Simulation summary

Task: estimate the DFT-HSE06 result for ZrNiAuAl (P6̄m2, no. 187).
Answer: N(E) within ~0.2 eV of EF 0.401 states/eV per atom

Q: What does optB88-vdW give for ReWS2Se2 (Cm)?
A: The N(E) within ~0.2 eV of EF is 0.438 states/eV per atom.

Q: What does DFT-PBEsol give for Ba2Sb (Fm-3m) (on the lattice of Ba2As)?
A: The N(E) within ~0.2 eV of EF is 0.879 states/eV per atom and the Fermi velocity averaged over the Fermi surface is 3.148 10⁵ m/s.

Task: estimate the SCAN result for C54 TiGe₂ (Fddd, no. 70) (uniaxial [001] strain of -1.5%, laterally clamped).
Answer: N(E) within ~0.2 eV of EF 0.323 states/eV per atom, strain energy 4.115 meV per atom and uniaxial stress σ (positive in tension) -5.119 GPa

Q: What does DFT (LDA) give for AuSn (P6̄m2, no. 187)?
A: The N(E) within ~0.2 eV of EF is 0.441 states/eV per atom and the Fermi velocity averaged over the Fermi surface is 10.32 10⁵ m/s.

Task: estimate the DFT-r2SCAN result for MgY₃N (Pm3̄m, no. 221) (+3% (001) biaxial strain) (remark: doubtful: the average over energy may be far from the value at the Fermi level itself, and can even change the other way).
Answer: N(E) within ~0.2 eV of EF 0.760 states/eV per atom

Task: estimate the r²SCAN+SOC result for SmIrPt (Imma, no. 74) (at the lattice parameters of LaIrPt).
Answer: N(E) within ~0.2 eV of EF 1.305 states/eV per atom, maximum local spin moment 5.259 μB and maximum absolute local orbital moment 0.631 μB

Q: What does OFR2 give for Hf₂SnN (R3m, no. 160)?
A: The N(E) within ~0.2 eV of EF is 0.352 states/eV per atom and the Fermi velocity averaged over the Fermi surface is 6.749 10⁵ m/s.

Task: estimate the optB86b-vdW result for PtNO2F6 (Cmmm) (at 1.5 GPa).
Answer: N(E) within ~0.2 eV of EF 0.672 states/eV per atom, spin polarisation near the Fermi level -69.31 % and maximum local spin moment 0.455 μB

Task: estimate the PBEsol+SOC result for MoFe₄ (I4/m, no. 87).
Answer: N(E) within ~0.2 eV of EF 0.707 states/eV per atom, maximum local spin moment 2.219 μB and maximum absolute local orbital moment 0.057 μB

Task: estimate the DFT-HSE06 result for AgZnSn (F-43m).
Answer: N(E) within ~0.2 eV of EF 0.309 states/eV per atom, Fermi velocity averaged over the Fermi surface 13.05 10⁵ m/s, arithmetic mean of the Voigt and Reuss shear moduli 10.75 GPa, Hill Young's modulus EH 30.42 GPa, elastic stiffness c11 66.29 GPa and elastic stiffness c12 56.64 GPa

Task: estimate the DFT-HSE06 result for LaOsSi₃ (I4mm, no. 107) (-2% (001) biaxial strain).
Answer: N(E) within ~0.2 eV of EF 0.303 states/eV per atom, strain energy 11.05 meV per atom and half-trace of the in-plane stress tensor (compression negative) -5.022 GPa

Q: What does HSE12s give for AlPt₂Zn₂Ga₂ (R3̄m, no. 166) (at the lattice parameters of MgPt₂Zn₂Ga₂)?
A: The N(E) within ~0.2 eV of EF is 0.266 states/eV per atom.

Task: estimate the MS0 result for VWIrNi (Pmmm).
Answer: N(E) within ~0.2 eV of EF 0.527 states/eV per atom and Fermi velocity averaged over the Fermi surface 5.009 10⁵ m/s

Q: What does DFT-PBEsol give for PdGa₂ (Fm3̄m, no. 225)?
A: The N(E) within ~0.2 eV of EF is 0.372 states/eV per atom, the Fermi velocity averaged over the Fermi surface is 10.95 10⁵ m/s, the arithmetic mean of the Voigt and Reuss shear moduli is 18.62 GPa, the Hill Young's modulus EH is 52.85 GPa, the elastic stiffness c11 is 125.9 GPa and the elastic stiffness c12 is 100.5 GPa.

Task: estimate the MS1 result for Ca2ScC3 (Immm) (on the lattice of Ca2ScO3).
Answer: N(E) within ~0.2 eV of EF 0.940 states/eV per atom

Q: What does AM05 give for ordered In₀.₅Al₀.₅P₀.₂₅Sb₀.₇₅ (R3m, no. 160) (-3% (0001) biaxial strain)?
A: The N(E) within ~0.2 eV of EF is 0.059 states/eV per atom, the strain energy is 18.21 meV per atom and the half-trace of the in-plane stress tensor (compression negative) is -3.386 GPa.

Q: What does DFT-r2SCAN give for RhCu2Al4 (Cmmm)?
A: The N(E) within ~0.2 eV of EF is 0.234 states/eV per atom, the arithmetic mean of the Voigt and Reuss shear moduli is 90.35 GPa, the Hill Young's modulus EH is 223.5 GPa, the Poisson's ratio νH in the Hill approximation is 0.237, the isotropic aggregate VP is 6.821 km s⁻¹ and the vt (polycrystal) is 4.006 km s⁻¹.

Task: estimate the DFT-PBEsol result for NiNbP₂ (P6₃/mmc, no. 194) (at the lattice parameters of NiMoP₂).
Answer: N(E) within ~0.2 eV of EF 0.389 states/eV per atom

Q: What does DFT-HSE06 give for BaAu₂BAs (I4mm, no. 107)?
A: The N(E) within ~0.2 eV of EF is 0.269 states/eV per atom.

Q: What does DFT-r2SCAN give for NbCuNi6 (Cmmm) (-2% biaxial strain in the (001) plane)?
A: The N(E) within ~0.2 eV of EF is 0.958 states/eV per atom, the strain energy is 10.09 meV per atom and the half-trace of the in-plane stress tensor (compression negative) is -7.301 GPa.

Task: estimate the SCAN result for YScC (P2/m, no. 10) (+2.4% axial strain in the [010] direction).
Answer: N(E) within ~0.2 eV of EF 0.774 states/eV per atom

Task: estimate the DFT-HSE06 result for Zr₄InB₂Se (P6̄m2, no. 187) (at the lattice parameters of Zr₄InC₂Se).
Answer: N(E) within ~0.2 eV of EF 0.350 states/eV per atom

Task: estimate the DFT-PBEsol result for B2 FeSi (remark: doubtful).
Answer: N(E) within ~0.2 eV of EF 0.321 states/eV per atom